Computed values

wurtz-stannite Cu2MgSiSe4, +2.4% [010] uniaxial strain, lateral dimensions fixed | DFT-r2SCAN | strain-induced change in total energy 3.735 meV/atom | tension-positive uniaxial stress 2.234 GPa
Ba3SrNb2O9 [P-3m1], +2.4% biaxial strain in the (0001) plane | DFT-PBEsol | strain-induced change in total energy 9.784 meV/atom | half-trace of the in-plane stress tensor (compression negative) 4.106 GPa
Hg3Cd2Te5 [R3m], ε_biax = -2% in the (0001) plane | N12 | strain-induced change in total energy 6.950 meV/atom | half-trace of the in-plane stress tensor (compression negative) -1.508 GPa
Ag2Ga2SSe3 [C2], +1.6% biaxial strain in the (001) plane | N12 | strain-induced change in total energy 2.706 meV/atom | half-trace of the in-plane stress tensor (compression negative) 1.259 GPa
ZrHfO4 [I-4m2], ε_biax = -1.5% in the (001) plane | PET-MAD-S 1.6 (machine-learned potential) | strain-induced change in total energy 5.304 meV/atom | half-trace of the in-plane stress tensor (compression negative) -3.971 GPa
hcp Al, +1.6% [0001] uniaxial strain, lateral dimensions fixed | HISS (remark: doubtful) | strain-induced change in total energy 2.174 meV/atom
B2NP [Pmn2_1], -0.75% strain applied along the [010] axis | DFT-r2SCAN | strain-induced change in total energy 0.965 meV/atom | tension-positive uniaxial stress -4.492 GPa
Hg3CdTe4 [Amm2], applied [001]–[100] shear of +3.6% | PET-MAD-S 1.6 (machine-learned potential) | strain-induced change in total energy 2.666 meV/atom | τ 0.691 GPa